{"formula": "orthorhombic perovskite TaCaO2N", "xc": "DFT-r2SCAN", "G-modulus [GPa]": 119, "modulus of elasticity in tension [GPa]": 297}
{"formula": "Li2MgZnN2", "sg": "P-4m2", "xc": "the study of doping limits (r2SCAN, against HSE06's band edges)", "lowest Fermi level attainable by p-type doping, referenced to the VBM [eV]": 0.77, "n-type doping limit below the conduction band minimum [eV]": 1.20}
{"formula": "InTmBa2Se5", "sg": "No. 36", "xc": "DFT-HSE06", "remark": "4f levels left out", "calculated smallest direct band-gap energy E_g,dir [eV]": 2.08}
{"formula": "GaHf2N", "sg": "No. 194", "case": "isolated Mo impurity", "xc": "DFT-r2SCAN", "molybdenum heat of solution [eV]": 0.77, "solution enthalpy ΔH_sol of Mo at the solid solubility limit [eV]": 0.92, "volume change per Mo solute atom [Å3]": 1.6}
{"formula": "BeTlAsO4", "sg": "No. 33", "xc": "DFT-r2SCAN", "heat of formation [eV atom⁻¹]": -1.8}
{"formula": "Pb2TeCl2", "sg": "No. 62", "xc": "DFT-HSE06", "calculated bandgap [eV]": 2.0}
{"formula": "Al18Ga6Co3F", "sg": "No. 174", "case": "no spin", "xc": "DFT-r2SCAN", "heat of formation [eV atom⁻¹]": -0.2}
{"formula": "InNb3O9", "sg": "P21/m", "case": "(10-2) surface", "xc": "r2SCAN+rVV10", "remark": "about 0.4 eV less on a face of like energy; the crystal distorts in a learned potential", "E_vac − E_VBM (semilocal DFT) [eV]": 7.90, "EA (semi-local DFT) [eV]": 4.85}
{"formula": "(011) RhSi surface", "sg": "No. 14", "xc": "DFT-r2SCAN", "specific surface energy [J/m2]": 1.7}
{"formula": "PtBi2", "sg": "P31m", "xc": "DFT-r2SCAN", "G-modulus [GPa]": 16, "modulus of elasticity in tension [GPa]": 43}
{"formula": "Fe3Ni", "sg": "P4/mmm", "xc": "DFT-r2SCAN", "mean energy for a set of vacant lattice sites [eV]": 1.57}
{"formula": "BaV2O6", "sg": "C222", "case": "(010) surface", "xc": "r2SCAN+rVV10", "EA (semi-local DFT) [eV]": 5.25, "E_vac − E_VBM (semilocal DFT) [eV]": 8.36}
{"formula": "ordered ZrSn0.125Ge0.875O4", "sg": "No. 82", "xc": "DFT-HSE06", "net magnetic moment μ [Bohr magnetons per atom]": 0.0}
{"formula": "Pt2MnSc", "sg": "No. 123", "case": "neutral Mn vacancy", "xc": "DFT-r2SCAN", "change in total supercell magnetisation on introducing a vacancy [μ_B]": 4.56}
{"formula": "CdI2-type SiS2", "sg": "No. 164", "case": "Mn replacing Si", "xc": "r2SCAN+rVV10, against HSE06's band edges", "acceptor level above the VBM [eV]": 1.91, "deepest defect level measured from the nearest band edge [eV]": 0.31}
{"formula": "HoTaO4", "sg": "C2/c", "case": "(010) surface", "xc": "DFT-r2SCAN", "molecular H2 adsorption energy (DFT, r2SCAN) [eV]": -0.12}
{"formula": "ScY2N3", "sg": "No. 15", "xc": "DFT-HSE06", "net magnetic moment μ [Bohr magnetons per atom]": 0.0}
{"formula": "Zn2V4O9", "sg": "P-1", "case": "(102) surface", "xc": "r2SCAN+U+rVV10", "specific surface energy [J/m2]": 1.4}
{"formula": "SnNi7Ge12O32", "sg": "No. 8", "xc": "r2SCAN+U", "volume [Å³ per atom]": 11}
{"formula": "Al6Na8Si6O25", "sg": "No. 146", "xc": "DFT-r2SCAN", "heat of formation [eV atom⁻¹]": -2.9}
{"formula": "Sn2BeMgP4", "sg": "No. 82", "xc": "r2SCAN+rVV10", "remark": "no self-trapped carrier was found", "E_ST(h⁺) [eV]": 0.00}
{"formula": "(010) ZnZr2N surface", "sg": "No. 63", "xc": "DFT-PBEsol", "workfunction [eV]": 4.7}
{"formula": "In2ZnCu2S5", "sg": "No. 20", "xc": "DFT-HSE06", "calculated smallest direct band-gap energy E_g,dir [eV]": 1.48, "calculated E_g^SOC [eV]": 1.48}
{"formula": "(10-11) Pt2Sr3 surface", "sg": "No. 148", "xc": "DFT-r2SCAN", "E_ads of CO (r2SCAN) [eV]": -1.232}